Calculated properties

* CuAl2-type Sn2Fe, (312) surface plane: r2SCAN surface energy per unit area 0.86 J m⁻²
* tetragonal AgNdCl4 (I41/a, No. 88): r2SCAN+rVV10 (remark: 4f moments left out) magnetization M 0.00 Bohr magnetons per atom
* CuP15 (P21/m): r2SCAN atomic volume 23.1 Å3/atom
* monoclinic Cr7Rb3O12 (C2/m, No. 12): r2SCAN atomic volume 11.9 Å3/atom